Relaxed structures from a DFT study of a C vacancy near the interface of SiO2 on 4H-SiC(1-100)

They can include metastable forms and reference structures, such as a clean host or a free molecule. Learned potentials proposed many of the starting structures, and made any amorphous part.

A periodic cell (C79H4O69Si112, charge -2), relaxed in r2SCAN:
264
Lattice="12.3112 0 0 0 10.0772 0 -0.1149 0.7693 25.09" pbc="T T T"
C 10.738 6.955 0.109
Si 4.491 5.247 0.211
C 1.486 7.147 0.232
C 4.595 7.154 0.195
H 3 10.002 0.166
Si 10.73 5.092 0.266
Si 7.542 5.169 0.284
Si 1.453 5.259 0.311
O 7.46 6.858 0.662
Si 9.13 7.777 0.819
Si 12.256 2.633 1.15
Si 2.989 2.746 1.137
C 6.017 4.544 1.089
C 9.112 4.563 1.096
Si 12.199 7.708 1.076
C 9.137 9.655 1.131
Si 6.043 2.661 1.175
Si 9.137 2.696 1.202
C 12.263 4.518 1.155
C 2.996 4.641 1.191
Si 3.024 7.742 1.163
Si 6.034 7.727 1.234
C 3.002 9.609 1.191
C 6.154 9.598 1.157
C 12.183 9.599 1.156
Si 1.444 0.16 2.034
Si 4.553 0.156 2.037
C 1.478 2.06 2.03
C 4.503 2.065 2.029
C 10.693 2.069 2.048
Si 7.64 0.169 2.088
Si 10.668 0.153 2.066
C 7.595 2.074 2.066
C 9.153 7.135 2.788
Si 6.059 5.201 2.926
Si 9.144 5.25 2.886
Si 12.238 5.196 2.927
C 3.005 7.116 2.929
C 12.227 7.089 2.867
Si 2.997 5.233 2.959
C 6.055 7.094 2.959
Si 10.674 7.726 3.747
Si 1.461 2.691 3.823
Si 4.519 2.685 3.824
Si 7.614 2.699 3.836
Si 10.692 2.696 3.823
C 1.462 4.58 3.833
C 4.533 4.575 3.823
C 7.618 4.588 3.794
C 10.682 4.586 3.793
Si 1.448 7.731 3.794
Si 4.531 7.744 3.83
Si 7.652 7.725 3.776
C 1.451 9.618 3.81
C 4.548 9.624 3.814
C 7.629 9.616 3.838
C 10.691 9.613 3.822
Si 3.002 0.17 4.707
Si 6.081 0.178 4.712
Si 9.172 0.17 4.729
Si 12.224 0.175 4.711
C 2.986 2.065 4.711
C 6.07 2.071 4.696
C 9.158 2.069 4.715
C 12.227 2.072 4.705
Si 1.464 5.215 5.61
Si 4.546 5.219 5.6
Si 7.632 5.219 5.581
Si 10.699 5.224 5.577
C 1.468 7.108 5.583
C 4.552 7.113 5.601
C 7.647 7.109 5.564
C 10.706 7.113 5.556
Si 2.992 2.694 6.481
Si 6.086 2.695 6.465
Si 9.169 2.697 6.491
Si 12.231 2.698 6.482
C 3.01 4.585 6.5
C 6.09 4.584 6.465
C 9.174 4.587 6.479
C 12.228 4.588 6.491
Si 3.007 7.739 6.49
Si 6.114 7.74 6.471
Si 9.178 7.742 6.474
Si 12.241 7.739 6.479
C 3.01 9.622 6.479
C 6.102 9.624 6.478
C 9.184 9.625 6.494
C 12.243 9.623 6.484
C 4.545 2.07 7.335
Si 4.555 10.249 7.345
C 1.447 2.066 7.368
C 7.625 2.067 7.36
C 10.708 2.08 7.403
Si 1.469 10.239 7.371
Si 7.646 10.241 7.369
Si 10.716 10.257 7.386
Si 6.101 5.222 8.233
C 6.129 7.11 8.244
Si 3.029 5.221 8.283
Si 9.191 5.227 8.257
Si 12.234 5.224 8.273
C 3.037 7.11 8.275
C 9.196 7.116 8.261
C 12.246 7.111 8.274
Si 1.453 2.69 9.134
Si 4.563 2.699 9.086
Si 7.637 2.699 9.125
C 7.636 4.591 9.1
Si 1.486 7.744 9.135
Si 4.608 7.73 9.137
Si 7.66 7.75 9.143
C 4.578 9.614 9.126
Si 10.723 2.709 9.191
C 1.463 4.582 9.154
C 4.587 4.588 9.171
C 10.709 4.599 9.214
Si 10.715 7.748 9.174
C 1.478 9.625 9.161
C 7.665 9.63 9.152
C 10.74 9.636 9.18
C 3.02 2.044 9.921
C 6.082 2.066 9.966
C 9.17 2.076 10.03
Si 3.034 10.226 10.011
Si 6.118 10.256 10.003
C -0.045 2.094 10.125
Si -0.035 10.267 10.097
Si 9.197 10.272 10.053
Si 7.64 5.236 10.842
Si 1.47 5.234 10.914
C 1.509 7.125 10.929
C 4.661 7.111 10.937
Si 4.637 5.218 10.977
Si 10.709 5.255 11.014
C 7.679 7.133 10.952
C 10.706 7.147 10.999
Si 3.018 2.696 11.612
Si 6.053 2.676 11.708
C 3.021 4.586 11.749
Si 9.195 2.681 11.794
C 9.116 4.558 11.773
Si 3.104 7.696 11.773
Si -0.036 7.764 11.807
C 3.073 9.563 11.802
C 6.134 9.671 11.778
Si -0.03 2.746 11.937
C 6.199 4.553 11.866
C 12.254 4.645 11.941
Si 6.172 7.804 11.854
Si 9.176 7.814 11.891
C -0.021 9.622 11.904
C 9.221 9.688 11.85
C 4.503 2.086 12.587
C 7.59 2.118 12.629
C 1.603 2.043 12.666
C 10.718 2.078 12.733
Si 1.57 10.219 12.689
Si 4.589 10.269 12.653
Si 7.644 10.335 12.661
Si 10.759 10.278 12.796
O 8.702 4.95 13.149
O 3.264 6.927 13.24
O 12.246 7.106 13.32
Si 2.983 5.332 13.447
Si 7.159 4.451 13.514
O 6.408 7.522 13.507
O 8.99 7.578 13.545
Si 0.083 5.51 13.613
H 10.643 2.474 13.756
O 7.303 2.842 13.892
O 2.127 2.518 13.976
Si 3.773 2.776 14.112
H 4.632 9.84 14.07
O 1.561 5.24 14.209
O 1.764 9.728 14.242
O 7.629 9.761 14.202
O 4.01 4.407 14.324
Si 7.684 8.137 14.37
O 10.839 9.815 14.387
O 11.394 5.121 14.831
O 6.697 5.132 14.879
O 4.266 2.086 15.472
Si 1.819 9.009 15.677
O 2.857 7.752 15.783
Si 11.257 9.423 15.897
O 7.72 7.926 15.997
O 0.298 8.518 15.984
Si 11.382 4.721 16.391
Si 6.179 5.178 16.395
O 11.068 3.134 16.491
O 5.166 6.444 16.47
O 10.057 8.712 16.695
O 11.63 0.656 16.757
Si 4.077 7.558 16.843
O 2.337 10.098 16.787
Si 4.251 2.857 16.888
O 5.533 3.812 16.98
O 2.991 3.863 17.01
O 0.507 4.968 17.148
O 4.707 9.066 17.088
O 10.19 5.487 17.152
O 7.491 5.28 17.295
Si 8.598 8.412 17.316
Si 11.754 2.054 17.477
Si 3.661 10.172 17.731
O 0.976 2.475 17.78
Si 1.61 3.969 17.817
O 4.22 1.608 17.93
Si 8.855 5.567 18.062
O 8.003 9.712 18.15
O 3.401 7.132 18.261
O 8.725 7.174 18.393
O 11.043 2.083 18.925
O 8.955 4.42 19.225
O 3.323 9.613 19.221
O 2.003 4.404 19.324
Si 3.514 8.039 19.602
Si 8.164 10.261 19.711
O 8.054 1.856 19.957
O 9.652 9.721 20.071
O 5.001 7.813 20.182
O 11.988 8.251 20.251
Si 11.42 2.194 20.503
Si 8.719 3.347 20.452
O 2.313 7.6 20.564
O 7.066 9.445 20.626
Si 1.36 4.382 20.808
O 0.358 3.128 20.868
Si 10.99 9.38 20.908
O 11.778 0.715 21.037
O 0.519 5.765 20.971
O 10.105 2.875 21.148
Si 0.794 7.359 21.053
Si 6.244 8.129 21.17
O 7.183 6.809 21.287
O 8.044 4.333 21.598
O 2.529 4.161 21.93
Si 8.002 5.826 22.301
O 10.569 8.842 22.341
O 9.407 6.595 22.635
O 0.701 7.822 22.587
O 5.572 8.295 22.627
O 2.969 8.936 23.132
Si 2.752 4.49 23.506
Si 9.865 7.963 23.475
Si 1.438 8.761 23.669
Si 4.497 8.895 23.668
O 0.738 10.252 23.671
O 4.938 10.475 23.739
O 7.578 0.99 23.796
O 4.089 5.412 23.772
O 7.292 5.702 23.767
O 10.468 0.9 23.872
O 1.444 5.379 23.894
H 10.698 5.192 24.045
O 8.62 8.741 24.133
Si 11.959 1.023 24.554
Si 6.138 1.105 24.564
Si 9.014 1.204 24.565
O 2.85 3.234 24.566
O -0.094 2.638 24.751
O 5.882 2.707 24.78
O 9.032 2.838 24.785

A periodic cell (C79H4O69Si112, charge -2), relaxed in r2SCAN:
264
Lattice="12.3112 0 0 0 10.0772 0 -0.1149 0.7693 25.09" pbc="T T T"
C 10.61 6.998 0.13
Si 10.693 5.109 0.232
Si 4.485 5.26 0.21
C 1.455 7.147 0.229
C 4.599 7.164 0.191
H 2.979 10.009 0.173
Si 7.551 5.175 0.271
Si 1.437 5.26 0.303
O 7.577 6.929 0.577
Si 9.124 2.595 1.115
Si 12.235 2.629 1.136
Si 2.976 2.753 1.136
C 9.103 4.512 1.064
C 12.232 4.529 1.133
C 6.018 4.577 1.098
Si 9.163 7.711 1.147
Si 12.163 7.726 1.073
C 12.174 9.603 1.15
Si 6.025 2.683 1.188
C 2.985 4.65 1.188
Si 3.012 7.748 1.16
Si 6.042 7.764 1.214
C 2.982 9.615 1.197
C 6.12 9.628 1.151
C 9.102 9.572 1.151
Si 10.646 0.133 2.044
Si 1.425 0.164 2.033
Si 4.536 0.164 2.041
C 10.678 2.046 2.036
C 1.462 2.067 2.028
C 4.484 2.079 2.043
Si 7.617 0.161 2.074
C 7.58 2.061 2.055
Si 6.055 5.205 2.924
Si 9.137 5.173 2.891
Si 12.224 5.188 2.914
C 3.001 7.115 2.925
C 6.071 7.097 2.938
C 9.151 7.066 2.899
C 12.215 7.083 2.867
Si 2.988 5.231 2.956
Si 1.45 2.686 3.819
Si 4.506 2.686 3.828
Si 7.604 2.678 3.823
Si 10.682 2.67 3.808
C 1.449 4.576 3.827
C 4.526 4.579 3.824
C 7.604 4.565 3.797
C 10.679 4.56 3.793
Si 1.444 7.727 3.792
Si 4.532 7.745 3.814
Si 7.631 7.716 3.814
Si 10.689 7.714 3.787
C 1.44 9.615 3.811
C 4.537 9.623 3.815
C 7.616 9.604 3.838
C 10.68 9.598 3.818
Si 2.993 0.165 4.707
Si 6.069 0.171 4.712
Si 9.163 0.157 4.726
Si 12.212 0.165 4.709
C 2.974 2.062 4.714
C 6.061 2.063 4.696
C 9.149 2.056 4.711
C 12.218 2.06 4.702
Si 1.456 5.209 5.605
Si 4.542 5.217 5.598
Si 7.625 5.206 5.583
Si 10.696 5.208 5.579
C 1.463 7.102 5.582
C 4.553 7.111 5.594
C 7.638 7.097 5.585
C 10.709 7.099 5.578
Si 2.985 2.688 6.48
Si 6.08 2.686 6.463
Si 9.163 2.685 6.486
Si 12.224 2.687 6.479
C 3.003 4.581 6.498
C 6.083 4.576 6.466
C 9.169 4.576 6.479
C 12.224 4.577 6.491
Si 3.005 7.735 6.484
Si 6.106 7.735 6.48
Si 9.172 7.733 6.484
Si 12.243 7.731 6.49
C 3.003 9.617 6.48
C 6.094 9.618 6.482
C 9.177 9.615 6.495
C 12.235 9.615 6.487
C 4.539 2.065 7.334
Si 4.547 10.243 7.345
C 1.44 2.06 7.368
C 7.62 2.059 7.359
C 10.702 2.071 7.401
Si 1.463 10.232 7.371
Si 7.64 10.231 7.37
Si 10.709 10.249 7.385
Si 6.095 5.215 8.233
Si 3.024 5.216 8.281
Si 9.187 5.219 8.258
Si 12.231 5.215 8.273
C 3.036 7.105 8.274
C 6.123 7.103 8.251
C 9.193 7.107 8.269
C 12.245 7.103 8.281
Si 1.448 2.684 9.133
Si 4.559 2.693 9.084
Si 7.633 2.692 9.123
C 7.632 4.584 9.1
Si 1.486 7.738 9.137
Si 4.604 7.725 9.142
Si 7.655 7.744 9.148
C 4.573 9.608 9.127
Si 10.719 2.701 9.188
C 1.459 4.576 9.153
C 4.582 4.582 9.17
C 10.705 4.591 9.212
Si 10.712 7.741 9.18
C 1.474 9.62 9.161
C 7.661 9.624 9.153
C 10.735 9.629 9.181
C 3.016 2.039 9.92
C 6.079 2.06 9.964
C 9.167 2.07 10.028
Si 3.031 10.22 10.009
Si 6.114 10.25 10.002
C 12.263 2.088 10.125
Si -0.039 10.261 10.096
Si 9.193 10.265 10.053
Si 7.638 5.231 10.842
Si 1.467 5.23 10.915
C 1.508 7.12 10.931
C 4.66 7.107 10.942
Si 4.634 5.215 10.977
Si 10.707 5.25 11.013
C 7.676 7.128 10.958
C 10.704 7.142 11.003
Si 3.016 2.692 11.611
Si 6.051 2.673 11.706
C 3.019 4.582 11.747
Si 9.194 2.676 11.791
C 9.115 4.553 11.769
Si 3.101 7.692 11.774
Si -0.037 7.76 11.809
C 3.07 9.56 11.799
C 6.131 9.668 11.778
Si -0.032 2.742 11.938
C 6.197 4.548 11.864
C 12.252 4.641 11.94
Si 6.171 7.801 11.861
Si 9.173 7.81 11.898
C -0.023 9.619 11.902
C 9.218 9.684 11.852
C 4.503 2.083 12.582
C 7.588 2.116 12.625
C 1.603 2.04 12.666
C 10.716 2.075 12.732
Si 1.568 10.217 12.686
Si 4.586 10.266 12.652
Si 7.642 10.333 12.661
Si 10.758 10.275 12.798
O 8.703 4.948 13.144
O 3.26 6.924 13.242
O 12.247 7.103 13.321
Si 2.982 5.328 13.446
Si 7.161 4.448 13.513
O 6.409 7.528 13.516
Si 0.082 5.506 13.614
O 8.988 7.58 13.553
H 10.639 2.47 13.755
O 7.305 2.839 13.889
O 2.132 2.512 13.975
Si 3.778 2.774 14.11
H 4.625 9.838 14.069
O 1.56 5.233 14.207
O 1.764 9.725 14.234
O 7.628 9.767 14.204
O 4.015 4.405 14.316
Si 7.686 8.144 14.381
O 10.845 9.813 14.387
O 11.394 5.118 14.832
O 6.71 5.132 14.878
O 4.286 2.092 15.467
Si 1.829 9.016 15.673
O 2.872 7.763 15.781
Si 11.27 9.426 15.899
O 7.73 7.951 16.011
O 0.311 8.523 15.985
Si 11.385 4.726 16.395
Si 6.191 5.191 16.395
O 5.187 6.465 16.449
O 11.068 3.14 16.499
O 10.076 8.706 16.695
O 11.636 0.663 16.752
Si 4.1 7.577 16.834
O 2.347 10.119 16.767
Si 4.259 2.87 16.881
O 5.535 3.831 16.98
O 2.99 3.866 16.982
O 0.512 4.974 17.147
O 4.719 9.089 17.077
O 10.195 5.5 17.151
O 7.5 5.295 17.296
Si 8.618 8.428 17.33
Si 11.758 2.059 17.48
Si 3.665 10.19 17.72
O 0.981 2.482 17.778
Si 1.62 3.974 17.808
O 4.224 1.624 17.926
Si 8.864 5.581 18.068
O 8.064 9.738 18.175
O 3.443 7.142 18.255
O 8.735 7.186 18.402
O 11.05 2.079 18.929
O 8.967 4.436 19.23
O 3.308 9.625 19.201
O 2.038 4.409 19.308
Si 3.53 8.059 19.591
Si 8.207 10.285 19.742
O 8.098 1.88 19.986
O 9.676 9.716 20.145
O 5.011 7.876 20.189
O 12.061 8.283 20.208
Si 11.446 2.207 20.504
Si 8.754 3.381 20.477
O 2.349 7.58 20.549
O 7.085 9.479 20.627
O 0.393 3.134 20.844
Si 1.385 4.393 20.79
O 0.53 5.768 20.932
Si 11.059 9.382 20.913
O 11.817 0.732 21.036
Si 0.827 7.358 21.032
O 10.148 2.913 21.155
Si 6.25 8.182 21.18
O 7.137 6.824 21.28
O 8.099 4.395 21.614
O 2.543 4.179 21.923
Si 7.958 5.88 22.322
O 10.773 8.751 22.338
O 0.762 7.78 22.575
O 5.6 8.375 22.643
O 9.265 6.76 22.748
O 2.971 8.904 23.12
Si 2.75 4.495 23.505
Si 9.822 8.149 23.474
O 7.425 1.097 23.749
Si 1.441 8.753 23.658
Si 4.486 8.926 23.672
O 0.772 10.253 23.677
O 10.518 0.873 23.84
O 4.083 5.422 23.776
O 7.219 5.687 23.767
O 8.707 9.244 23.796
O 4.823 10.523 23.782
O 1.436 5.374 23.891
H 10.692 5.26 23.987
Si 8.943 0.865 24.427
Si 11.966 1.028 24.537
Si 6.049 1.172 24.559
O 2.842 3.24 24.567
O -0.076 2.642 24.744
O 9.027 2.609 24.785
O 5.777 2.768 24.791

A periodic cell (C79H4O69Si112, charge -2), relaxed in r2SCAN:
264
Lattice="12.3112 0 0 0 10.0772 0 -0.1149 0.7693 25.09" pbc="T T T"
C 10.646 6.995 0.063
Si 10.681 5.131 0.213
Si 7.506 5.206 0.247
Si 4.473 5.269 0.216
C 4.557 7.173 0.207
H 3.009 10.003 0.19
Si 1.422 5.297 0.307
C 1.438 7.175 0.254
O 7.362 6.862 0.439
C 9.084 4.537 1.05
Si 9.138 2.615 1.091
Si 12.241 2.655 1.131
Si 2.98 2.766 1.139
C 5.995 4.553 1.101
C 12.228 4.551 1.136
Si 6.09 7.705 1.142
Si 12.089 7.79 1.139
C 6.132 9.601 1.145
C 9.118 9.653 1.128
C 12.239 9.67 1.145
Si 6.023 2.681 1.177
C 2.975 4.66 1.197
Si 2.986 7.747 1.154
C 3.005 9.614 1.218
Si 9.665 7.908 1.396
Si 10.679 0.122 2.03
Si 1.452 0.19 2.026
Si 4.558 0.167 2.033
Si 7.636 0.161 2.042
C 1.479 2.087 2.033
C 4.493 2.072 2.046
C 7.585 2.063 2.038
C 10.696 2.071 2.028
Si 6.053 5.2 2.906
Si 9.132 5.176 2.865
Si 12.233 5.192 2.915
C 3.012 7.121 2.941
C 6.067 7.1 2.923
C 12.275 7.064 2.912
Si 2.991 5.235 2.956
C 9.124 7.036 2.953
Si 10.71 7.753 3.69
Si 1.466 2.693 3.81
Si 4.52 2.685 3.817
Si 7.614 2.679 3.796
Si 10.697 2.683 3.781
C 1.46 4.575 3.84
C 4.529 4.578 3.828
C 7.601 4.562 3.792
C 10.681 4.568 3.792
Si 1.458 7.727 3.802
Si 4.545 7.738 3.814
Si 7.626 7.71 3.795
C 1.456 9.621 3.819
C 4.552 9.621 3.824
C 7.634 9.604 3.828
C 10.699 9.636 3.84
Si 2.999 0.167 4.696
Si 6.095 0.166 4.695
Si 9.176 0.168 4.706
Si 12.228 0.175 4.703
C 2.994 2.062 4.717
C 6.076 2.059 4.692
C 9.159 2.066 4.701
C 12.236 2.072 4.701
Si 1.46 5.217 5.602
Si 4.545 5.213 5.59
Si 7.63 5.21 5.565
Si 10.699 5.231 5.557
C 1.473 7.11 5.609
C 4.554 7.108 5.604
C 7.635 7.103 5.59
C 10.718 7.117 5.574
Si 6.093 2.689 6.448
Si 2.999 2.692 6.472
Si 9.176 2.695 6.465
Si 12.234 2.698 6.463
C 3.009 4.583 6.504
C 6.088 4.578 6.465
C 9.173 4.585 6.473
C 12.226 4.587 6.49
Si 3.013 7.73 6.486
Si 6.106 7.73 6.471
Si 9.19 7.73 6.459
Si 12.232 7.73 6.477
C 3.01 9.618 6.488
C 6.1 9.618 6.483
C 9.179 9.619 6.496
C 12.246 9.62 6.495
C 4.554 2.067 7.33
Si 4.557 10.247 7.345
C 1.453 2.069 7.363
C 7.634 2.068 7.352
C 10.714 2.077 7.393
Si 1.466 10.249 7.367
Si 7.644 10.248 7.36
Si 10.717 10.254 7.377
Si 6.098 5.214 8.226
Si 9.183 5.221 8.245
Si 3.021 5.214 8.279
Si 12.23 5.219 8.264
C 3.033 7.108 8.286
C 6.12 7.106 8.256
C 9.186 7.113 8.267
C 12.246 7.111 8.289
Si 1.455 2.689 9.122
Si 4.567 2.695 9.075
Si 7.64 2.698 9.11
C 7.632 4.587 9.098
Si 4.6 7.724 9.147
C 4.572 9.608 9.127
Si 10.724 2.704 9.174
C 1.457 4.58 9.154
C 4.583 4.586 9.172
C 10.702 4.596 9.209
Si 1.483 7.735 9.15
Si 7.656 7.739 9.152
Si 10.705 7.739 9.178
C 1.474 9.622 9.161
C 7.657 9.624 9.15
C 10.732 9.63 9.178
C 3.024 2.041 9.916
C 6.087 2.063 9.96
C 9.172 2.07 10.023
Si 3.034 10.219 10.002
Si 6.107 10.254 9.993
Si 9.195 10.263 10.044
C -0.042 2.091 10.119
Si 12.264 10.263 10.083
Si 7.633 5.229 10.839
Si 1.461 5.23 10.914
C 1.499 7.12 10.94
Si 4.631 5.216 10.978
Si 10.702 5.251 11.009
C 4.653 7.11 10.95
C 7.665 7.127 10.96
C 10.693 7.145 11.006
Si 3.016 2.695 11.608
Si 6.054 2.676 11.704
C 3.014 4.583 11.746
Si 9.195 2.679 11.786
C 9.111 4.555 11.767
Si 3.091 7.692 11.777
Si -0.046 7.758 11.814
C 3.059 9.564 11.796
C 6.124 9.672 11.772
C 9.206 9.688 11.848
Si -0.033 2.747 11.933
C 6.194 4.548 11.864
C 12.246 4.643 11.937
Si 6.166 7.799 11.864
Si 9.16 7.81 11.897
C -0.032 9.621 11.895
C 4.503 2.087 12.581
C 7.589 2.119 12.626
Si 4.576 10.274 12.649
C 1.602 2.044 12.664
C 10.715 2.079 12.727
Si 1.56 10.216 12.694
Si 7.635 10.334 12.671
Si 10.75 10.282 12.799
O 8.699 4.949 13.14
O 3.256 6.927 13.242
O 12.231 7.102 13.323
Si 2.977 5.33 13.447
Si 7.158 4.45 13.517
O 6.392 7.531 13.515
O 8.969 7.583 13.548
Si 0.071 5.504 13.618
H 10.639 2.476 13.749
O 7.307 2.838 13.885
O 2.13 2.511 13.968
Si 3.776 2.776 14.114
H 4.608 9.829 14.058
O 1.553 5.234 14.2
O 1.747 9.716 14.231
O 7.609 9.764 14.205
O 4.01 4.407 14.311
Si 7.67 8.14 14.391
O 10.831 9.803 14.376
O 11.386 5.107 14.829
O 6.701 5.129 14.879
O 4.277 2.093 15.468
Si 1.812 9.009 15.679
O 2.854 7.758 15.779
Si 11.252 9.423 15.898
O 7.715 7.944 16.012
O 0.292 8.516 15.974
Si 11.373 4.717 16.398
Si 6.177 5.191 16.4
O 5.168 6.462 16.437
O 11.058 3.133 16.496
O 11.629 0.665 16.732
O 10.054 8.707 16.683
Si 4.082 7.571 16.84
O 2.331 10.119 16.759
Si 4.243 2.867 16.89
O 5.522 3.827 16.975
O 2.977 3.866 16.985
O 0.5 4.97 17.143
O 10.176 5.494 17.134
O 4.697 9.086 17.07
O 7.486 5.298 17.295
Si 8.604 8.421 17.342
Si 11.749 2.052 17.483
Si 3.644 10.182 17.725
O 0.973 2.478 17.768
Si 1.606 3.972 17.819
O 4.205 1.617 17.925
Si 8.854 5.567 18.071
O 8.042 9.725 18.177
O 3.426 7.135 18.255
O 8.732 7.174 18.4
O 11.045 2.063 18.927
O 8.963 4.408 19.21
O 3.275 9.613 19.196
O 2.019 4.408 19.315
Si 3.51 8.048 19.6
Si 8.195 10.266 19.755
O 8.083 1.862 19.98
O 9.671 9.703 20.126
O 4.996 7.882 20.178
O 12.061 8.277 20.201
Si 11.434 2.19 20.51
Si 8.738 3.363 20.474
O 2.334 7.557 20.551
O 7.076 9.453 20.631
O 0.38 3.124 20.837
Si 1.365 4.391 20.805
O 0.508 5.763 20.944
Si 11.045 9.362 20.919
O 11.803 0.716 21.035
Si 0.811 7.355 21.05
O 10.133 2.897 21.147
Si 6.229 8.161 21.191
O 7.088 6.787 21.275
O 8.08 4.381 21.588
O 2.523 4.18 21.934
Si 7.918 5.854 22.33
O 10.755 8.704 22.321
O 0.755 7.787 22.585
O 5.569 8.355 22.645
O 9.193 6.771 22.759
O 2.954 8.906 23.116
Si 2.738 4.509 23.515
Si 9.776 8.161 23.481
O 7.417 1.149 23.745
Si 1.426 8.762 23.678
Si 4.462 8.917 23.681
O 8.714 9.324 23.712
O 0.786 10.275 23.667
O 10.549 0.9 23.839
O 4.073 5.43 23.782
O 7.19 5.588 23.757
O 4.819 10.51 23.782
O 1.431 5.395 23.901
H 10.693 5.234 23.992
Si 8.952 0.875 24.393
Si 11.995 1.065 24.533
Si 6.046 1.166 24.553
O 2.837 3.253 24.574
O -0.055 2.686 24.732
O 9.043 2.64 24.756
O 5.739 2.755 24.795
